Computed values

formula  case  functional  remark  result
C substituting for Si at the Σ9 (221)[1-10] symmetric tilt grain boundary in fluorite CoSi2  most compressed Si substitutional site, solute coverage 1/1.27 nm⁻²  r2SCAN meta-GGA  not checked against measurements  solute segregation energy, referenced to a substitutional site in bulk CoSi₂ (negative values favour segregation) -1.22 eV
B replacing Si at the coincidence-lattice interface between Si-terminated CoSi₂(111) and Ta-terminated TaN(0001) in the WC structure  solute replacing Si, d = 0.8 Å from the interface plane, solute density 1/0.86 nm⁻², coincidence cell 7:12, twist 10.9°, ε(TaN) = -2.2%, -2.2%  r2SCAN meta-GGA  not checked against measurements; an idealized interface, with no sites tried inside the TaN  solute segregation energy, referenced to a substitutional site in bulk CoSi₂ (negative values favour segregation) -1.01 eV
As substituting for Si at the coincidence interface of Si-terminated CoSi2(111) with β-Si3N4(0001)  one solute atom per 0.49 nm², matched at 4:1 surface cells, rotated by 0°, Si3N4 strained by -1.2% and -1.2%  r2SCAN meta-GGA  not checked against measurements; an idealized interface, with no sites tried inside the Si3N4  impurity segregation energy at the most favourable site with respect to a substitutional lattice site in bulk CoSi₂ (negative = exothermic) -0.11 eV
Cl substituting for Co at the coincidence interface of Si-terminated CoSi2(111) with Ru(0001)  interfacial solute density of one atom per 0.86 nm², 7:13 surface cells in coincidence at 5.2°, ruthenium layer strained by 2% and 2%  DFT (PBEsol)  not checked against measurements; an idealized interface, with no sites tried inside the Ru  impurity segregation energy at the most favourable site with respect to a substitutional lattice site in bulk CoSi₂ (negative = exothermic) -0.92 eV